Simulation summary

NiPdBa2Sb2 (P-6m2, No. 187) by DFT-PBEsol -> D(E) averaged from about 0.2 eV below to about 0.2 eV above EF 0.893 states/eV per atom, spin polarization near the Fermi level -10.64 %, arithmetic mean of the Voigt and Reuss shear moduli 21.53 GPa, Hill Young's modulus EH 57.39 GPa, elastic stiffness coefficient c11 100.8 GPa, elastic stiffness coefficient c12 69.79 GPa
Pt5W (P4/mmm, No. 123), 15 GPa by DFT-PBEsol -> D(E) averaged from about 0.2 eV below to about 0.2 eV above EF 1.115 states/eV per atom